First-principles data

diarsenic triselenide (As2Se3) in C2/m, substitutional ruthenium on the arsenic site (Ru_{As}), on the 4i site with 6 Se neighbours at a mean 2.68 Å, with the pure elements as reservoirs
functional: rev-vdW-DF2 with HSE06 band edges
remark: not checked against measurements
formation energy with the Fermi level at midgap: 0.07 eV
favoured charge state with the Fermi energy at the middle of the band gap: 0.00 e

C-type yttrium sesquioxide, interstitial molybdenum atom (Mo_{i}), with the pure elements as reservoirs
functional: HSE06
remark: a lower state may be missing; a hybrid suits this metal reservoir poorly; not checked against measurements
formation energy with the Fermi level at midgap: 3.19 eV
favoured charge state with the Fermi energy at the middle of the band gap: 3 e
E_f(q = +5, EF = E_VBM): -7.77 eV
E_f(q = +4, EF = E_VBM): -6.71 eV
E_f(q = +3, EF = E_VBM): -5.29 eV
E_f(q = +2, EF = E_VBM): -2.34 eV

monoclinic hafnium(IV) oxide in P21/c, substitutional iridium on the hafnium site (Ir_{Hf}), with the pure elements as reservoirs
functional: rev-vdW-DF2 with HSE06 band edges
remark: not checked against measurements
formation energy with the Fermi level at midgap: 10.00 eV
favoured charge state with the Fermi energy at the middle of the band gap: -1 e

2H-molybdenum(IV) selenide, substitutional boron on the selenium site (B_{Se}), with the pure elements as reservoirs
functional: HSE06
remark: not checked against measurements
formation energy with the Fermi level at midgap: 2.96 eV
favoured charge state with the Fermi energy at the middle of the band gap: -1 e
E_f(q = 0, EF = E_VBM): 3.44 eV
E_f(q = -1, EF = E_VBM): 3.66 eV

zincblende gallium monoarsenide in F-43m, interstitial aluminum atom (Al_{i}), with the pure elements as reservoirs
functional: HSE06
remark: a lower state may be missing; the guest may have taken a host atom's site; not checked against measurements
formation energy with the Fermi level at midgap: 2.26 eV
favoured charge state with the Fermi energy at the middle of the band gap: 1 e
E_f(q = +1, EF = E_VBM): 1.58 eV

hafnium zirconate (HfZrO4) in Cmmm, substitutional nitrogen on the oxygen site (N_{O}), on the 4g site with 1 Hf + 2 Zr neighbours at a mean 2.10 Å, in the growth that favours it most, with chemical potentials relative to the elements of -1.03 eV for N and -4.13 eV for O
functional: r2SCAN with HSE06 band edges
remark: the host itself is unstable; the chemical potentials are unsure; not checked against measurements
formation energy with the Fermi level at midgap: 1.52 eV

B3 aluminum monophosphide, substitutional nickel on the aluminum site (Ni_{Al}), with the pure elements as reservoirs
functional: rev-vdW-DF2 with HSE06 band edges
remark: not checked against measurements
formation energy with the Fermi level at midgap: 2.51 eV
favoured charge state with the Fermi energy at the middle of the band gap: 0.00 e

rutile TiO2 in P42/mnm, K on Ti's site, with the pure elements as reservoirs
functional: rev-vdW-DF2 with HSE06 band edges
remark: not converged with the cell's size; not checked against measurements
formation energy with the Fermi level at midgap: 8.37 eV
favoured charge state with the Fermi energy at the middle of the band gap: -3 e

ZB indium monoarsenide, substitutional lead on the indium site (Pb_{In}), with the pure elements as reservoirs
functional: HSE06
remark: not checked against measurements
formation energy with the Fermi level at midgap: 0.81 eV
favoured charge state with the Fermi energy at the middle of the band gap: 1 e
E_f(q = +1, EF = E_VBM): 0.60 eV

diamond cubic elemental silicon in Fd-3m, substitutional gold impurity (Au_{Si}), with the pure elements as reservoirs
functional: rev-vdW-DF2 with HSE06 band edges
remark: not checked against measurements
formation energy with the Fermi level at midgap: 1.61 eV
favoured charge state with the Fermi energy at the middle of the band gap: 0.00 e

t-tellurium, substitutional fluorine impurity (F_{Te}), with the pure elements as reservoirs
functional: HSE06
remark: an unsure finite-size correction; not checked against measurements
formation energy with the Fermi level at midgap: -1.61 eV
favoured charge state with the Fermi energy at the middle of the band gap: -1 e
E_f(q = +1, EF = E_VBM): -1.72 eV
E_f(q = 0, EF = E_VBM): -1.50 eV
E_f(q = -1, EF = E_VBM): -1.25 eV

GaAl7N8 in Cm, substitutional chromium on the gallium site (Cr_{Ga}), an ordered alloy, with the pure elements as reservoirs
functional: HSE06
remark: a hybrid suits this metal reservoir poorly; not checked against measurements
formation energy with the Fermi level at midgap: 1.20 eV
favoured charge state with the Fermi energy at the middle of the band gap: 0.00 e
E_f(q = +2, EF = E_VBM): -1.30 eV
E_f(q = +1, EF = E_VBM): -1.24 eV
E_f(q = 0, EF = E_VBM): 1.20 eV
E_f(q = -1, EF = E_VBM): 4.73 eV